Simulation summary

## monoclinic HfO2 (P21/c), interstitial Ir, charge +2, spin 1/2, about Ci symmetry, nucleus: Hf with 7 O at 2.02 to 2.29 Å, 4.73 Å from the atom with the most spin, mean of 2 alike
DD-PBE0 on HSE06 geometries results
net spin on the atom (in its Voronoi cell): 0.007 electrons

## 4H-silicon carbide (P63mc, No. 186), defect pair of a substitutional S impurity at the C site and an O interstitial defect, 4H polytype, charge +1, spin 1/2, on the quasi-cubic site of C, about C1 symmetry, nucleus: C with 3 Si at 1.80 to 1.90 Å, with the most spin
r²SCAN on HSE06 geometries results
remark: this charge is never the stable one
net spin on the atom (in its Voronoi cell): 0.612 electrons